DFT results

Q: What does DFT-r2SCAN give for GdO$_{28}$Si$_{8}$Y$_{7}$ (P2)?
A: The computed band gap is 5.12 eV.

Task: estimate the DFT-HSE06 result for As$_{26}$Ga$_{27}$N (P1).
Answer: computed band gap 1.07 eV

Q: What does DFT-r2SCAN give for Ge$_{8}$V$_{7}$Zr$_{8}$ (P$\bar{4}$m2)?
A: The computed band gap is 0.00 eV.

Task: estimate the DFT-HSE06 result for rubidium tellurite (Rb$_{2}$TeO$_{3}$) (P2$_{1}$/c).
Answer: computed band gap 5.08 eV

Q: What does DFT-HSE06 give for Be$_{7}$HgTe$_{8}$ (P$\bar{4}$2m)?
A: The computed band gap is 2.21 eV.

Task: estimate the DD-r2SCANH with spin-orbit coupling result for TlNbO3 (P21/c).
Answer: computed band gap 3.59 eV

Q: What does DFT-HSE06 give for F$_{3}$H$_{2}$RbSi (R3m)?
A: The computed band gap is 7.82 eV.

Q: What does revTPSS give for AsPtTm (P$\bar{6}$m2) (remark: 4f levels left out)?
A: The computed band gap is 0.00 eV.

Task: estimate the r2SCAN+rVV10 result for BaLaOSSnY (Cmcm).
Answer: computed band gap 0.00 eV

Q: What does DFT-HSE06 give for Sn2(OH)Cl2F3 (P1)?
A: The computed band gap is 4.15 eV.

Task: estimate the DFT-r2SCAN result for Pr2TiN3 (C2/c) (remark: 4f levels left out).
Answer: computed band gap 0.00 eV

Q: What does DFT-r2SCAN give for Ag$_{3}$GdIr$_{3}$LiO$_{32}$S$_{8}$ (P$\bar{1}$)?
A: The computed band gap is 1.79 eV.